compound & case & functional & remark & result \\
\hline
ZrO₂ with the monoclinic P21/c structure and dual cation substitution by Sc (3.12%) and Ta (3.12%) & unstressed, disorder represented by a single Zr₃₀ScTaO₆₄ quasirandom cell & HSE06 & not checked against measurements & pseudocubic lattice parameter, shortest axis 5.143 Å; pseudocubic lattice parameter b_pc, with a_pc ≤ b_pc ≤ c_pc 5.189 Å; pseudocubic long-axis length 5.318 Å \\
the gas-phase ion-pair formation e⁻ + Mn(CO)3 → Mn(CO)2⁻ + CO⁺ + e⁻ & - & ωB97M-V//ωB97X-D3(BJ) & not checked against measurements; a ground state's spin is unsure; spin-contaminated & thermochemical threshold at 0 K 14.40 eV \\